First-principles data

| Crystal | Symmetry | Method | V/N [Å3/atom] |
|---|---|---|---|
| monoclinic C₃Ti₄ | C2/m | r2SCAN | 11.6 |
| CHf₂Sn MAX phase | - | r2SCAN+rVV10 | 17.1 |